Calculated properties

Formula	Space group	System	Functional	Remark	Result
Fe4SrO7(2-1-11) slab	P312	-	DFT-r2SCAN	-	surface energy 1.1 J/m2
Pd2MnSc	P4/mmm	-	DFT-PBEsol	-	phonon-limited resistivity at 300 K along the best direction 7.39 μΩ cm; size of the mean spin polarisation of a current that phonons alone scatter 0.00 %; largest spin polarisation along any direction of a current that phonons alone scatter 0.00 %
Sc12C5S7	P2/m	-	DFT-r2SCAN	-	density 3.64 g/cm³; energy above competing phases -6 meV/atom; cohesive energy 6.13 eV/atom; states at Fermi level 0.18 per eV per atom
TiW3O8	P3m1	-	r²SCAN+U	-	density 9.23 g/cm³
Ti2CdO5	Cmcm	-	DFT-r2SCAN	-	shear modulus 67 GPa; Young's modulus 179 GPa
Al5Tl3As8	P-4	-	DFT-HSE06	-	calculated band gap 1.2 eV
AlNi2Si3	P-4m2	-	DFT-r2SCAN	-	density 4.78 g/cm³; energy above competing phases -20 meV/atom; cohesive energy 4.96 eV/atom; states at Fermi level 0.17 per eV per atom
Nb2CH	P-3m1	-	DFT-PBEsol	-	volume 11 Å³/atom
BiHgBa	P3m1	-	DFT-r2SCAN	-	net moment 0.0 μB/atom
cesium tetragermanate	P2_12_12_1	-	r²SCAN0	without LO-TO splitting	top optical phonon 982 cm-1
KSi2P3	C2/c	-	DFT-r2SCAN	-	net moment 0.0 μB/atom
TaKSe2	P6_3/mmc	-	evGW0 from r²SCAN	-	least direct gap by evGW0 1.61 eV
PbGeO4	I4_1/a	-	DFT-HSE06	-	calculated least direct gap 1.17 eV
ZnAg2SiO4	Pc	carriers: electrons	DFT-HSE06	or more	least vertical distance from the electrons' band to the next, near its edge, in HSE06 3 eV
Sb4O4BrF3	P-1	-	Meep, on r²SCAN+rVV10 with the gap of HSE06	-	wire-grid extinction ratio at 193 nm 51.5 dB; wire-grid transmittance at 193 nm 28 %
BiPtHf	F-43m	-	r²SCAN+rVV10	-	shear modulus 10 GPa; Young's modulus 29 GPa
HgCd2BeTe4	Pmm2	carriers: holes	PBEsol, with HSE06's band energies	-	hole mobility from full matrix elements, along the best axis 340 cm²/(V s); weighted hole mobility, the mobility times the density-of-states mass to the power 3/2 39 cm²/(V s); momentum relaxation time of holes 46 fs; size of the Seebeck coefficient with 10¹⁸ holes per cm³, by that model 340 μV/K; acoustic phonons' share of the holes' resistance, to the nearest 5% 5 %; holes' density-of-states mass on HSE06's bands 0.33 mₑ
Os3RuSi4	Im-3m	-	DFT-r2SCAN	-	shear modulus 135 GPa; Young's modulus 353 GPa
sodium hafnate(001) slab	C2/m	-	DFT-r2SCAN	-	surface energy 1.1 J/m2
ZnGe5As2	P-4m2	-	DFT-HSE06	-	calculated band gap 0.1 eV
YMo2Si	Cmcm	-	DFT-r2SCAN	-	net moment 0.0 μB/atom
Ga2BaLi2O2N2	P4_2/m	-	DFT-r2SCAN	-	volume 12 Å³/atom
InBa2Sb3Te	Cm	-	DFT-r2SCAN	-	volume 36 Å³/atom
Ti4Mg3N7(12-32) slab	R3	-	DFT-r2SCAN	-	surface energy 1.2 J/m2
Nb4CN2	C2/m	-	DFT-r2SCAN	-	volume 12 Å³/atom
ZrNbAs	Pnma	-	DFT-r2SCAN	-	energy of formation -1.0 eV/atom
RuSc6N4	I4/mmm	-	DFT-r2SCAN	-	volume 13 Å³/atom
Y4InS3	Pm-3m	-	DFT-r2SCAN	-	energy of formation -1.8 eV/atom
Cu3AsS2	Imm2	-	DFT-r2SCAN	-	net moment 0.0 μB/atom
Ca3Al6N8	Pbam	-	DFT-r2SCAN	-	density 3.14 g/cm³; energy above competing phases 118 meV/atom; cohesive energy 5.25 eV/atom
BeZn2HgSe4	I-42m	-	r²SCAN+rVV10	-	net moment 0.0 μB/atom
chalcopyrite SnMgSb2	-	temperature: 300	Boltzmann equation in r²SCAN+rVV10	-	mean lattice thermal conductivity at 300 K by the Boltzmann equation in r2SCAN 7.91 W/(m K); lattice thermal conductivity in its worst direction at 300 K by the Boltzmann equation in r2SCAN 7.88 W/(m K); ratio of the best direction's lattice thermal conductivity to the worst's at 300 K by the Boltzmann equation in r2SCAN 1.01; mean width of the phonons, as a share of their frequency, at 300 K by the Boltzmann equation in r2SCAN 0.90 %; share of the lattice thermal conductivity that is tunnelling between modes at 300 K by the Boltzmann equation in r2SCAN 1.00 %